DFT results

a-InGaZnO$_4$ (cooling rate 270 K/ps), O atom (bonded to 1 Ga and 2 Zn; 3.64 Å from the defect) at interstitial H (charge -1; as a hydroxyl; nearest metals Ga at 2.4 Å, In at 2.6 Å, In at 2.6 Å, Zn at 3.0 Å and Ga at 3.2 Å) by HSE06 on r2SCAN geometries (remark: such values missed their lab check; a learned potential made the glass; it may ionize in a larger cell; metals trap two of the electrons, and in HSE06 such forms are almost never as stable as charge +1; includes a lasting rearrangement of the glass) -> oxygen-17 quadrupolar coupling C_Q -4.59 MHz